Calculated properties

formula	space group	system	theory	remark	result
m-HfO<sub>2</sub>	-	Si at the Hf position adjacent to interstitial H, net spin 1 μB at charge 0 and 0 μB at charge -1	r²SCAN	one charge is never the lowest (negative U); this method missed its lab check	(0/-1) defect level above the top of the valence band 1.64 eV; (0/-1) defect level below the bottom of the conduction band 2.94 eV
alpha-quartz SiO<sub>2</sub>	-	S at the O position adjacent to a Si vacancy defect, in its lowest form at each charge	HSE	not checked against measurements	(0/-2) defect level above the top of the valence band 5.36 eV
β-SiC	-	interstitial H, net spin 1 μB at charge 0 and 0 μB at charge -1, in a metastable form at charge 0	r²SCAN	one charge is never the lowest (negative U); this method missed its lab check	(0/-1) defect level above the top of the valence band 0.66 eV; (0/-1) defect level below the bottom of the conduction band 1.07 eV
cristobalite-like GeSe<sub>2</sub>	No. 122	Bi at the Se position	HSE	spin-orbit coupling matters here, and is left out; the host's gap may be too narrow; not checked against measurements	(+1/0) defect level above the top of the valence band 1.08 eV; (+1/0) defect level below the bottom of the conduction band 1.37 eV; (0/-1) defect level above the top of the valence band 1.77 eV; (0/-1) defect level below the bottom of the conduction band 0.67 eV
MgZnO<sub>2</sub>	No. 26	Pd at the Zn position, an ordered alloy	r2SCAN with HSE06 band edges	less sure for a partly filled d or f shell; the host's gap may be too narrow	(+2/+1) defect level above the top of the valence band 0.73 eV; (+2/+1) defect level below the bottom of the conduction band 3.13 eV; (+1/0) defect level above the top of the valence band 1.77 eV; (+1/0) defect level below the bottom of the conduction band 2.10 eV; (0/-1) defect level above the top of the valence band 3.16 eV; (0/-1) defect level below the bottom of the conduction band 0.71 eV
ferroelectric LiTaO<sub>3</sub>	No. 161	Er at the Ta position	HSE	the host's gap is unsure; 4f levels left out	(+3/+2) defect level above the top of the valence band 0.91 eV; (+3/+2) defect level below the bottom of the conduction band 4.52 eV; (+2/-2) defect level above the top of the valence band 1.32 eV; (+2/-2) defect level below the bottom of the conduction band 4.10 eV
rhombohedral LaAlO3	R-3c	vanadium (V, which isn't a vacancy) on Al's site, net spin 2 μB at charge 0 and 3 μB at charge -1	DD-r2SCAN	-	(0/-1) defect level above the top of the valence band 4.69 eV; (0/-1) defect level below the bottom of the conduction band 1.56 eV
P on N's site beside a vacancy of N in free-standing monolayer h-BN	-	-	dielectric-dependent range-separated hybrid r2SCAN	such values missed their lab check	(+1/0) defect level above the top of the valence band 2.89 eV; ε(+1/0) vs. vacuum -4.95 eV; (0/-1) defect level above the top of the valence band 5.31 eV; ε(0/-1) vs. vacuum -2.54 eV